## trigonal strontium yttrium sulfide (SrY₂S₃) (P-3m1), initial symmetry P-3m1, configuration 2
WC results
remark: doubtful: it includes the strain energy of another functional's geometry
total energy with respect to the P-3m1 structure (form 1): -3.160 meV atom⁻¹